Simulation summary

[r2SCAN+rVV10] monoclinic (P21/c) ZrO2 with Si on 6.25% of the cation sites and uncompensated vacancies on 1.56% of the O sites, stress-free, one quasi-random Zr30Si2O63 cell: average transverse effective charge Z*T of Si = 3.33 e, average transverse effective charge Z*T of Zr = 5.29 e, average transverse effective charge Z*T of O = -2.62 e
[r2SCAN+rVV10] monoclinic P21/c HfO2 doped with 6.25% Si on the cation sites, epitaxially strained to the (001) plane of the polar phase at +2% biaxial strain, in its own lowest-energy orientation, single Hf30Si2O64 SQS: average transverse effective charge Z*T of Si = 4.06 e, average transverse effective charge Z*T of Hf = 5.10 e, average transverse effective charge Z*T of O = -2.52 e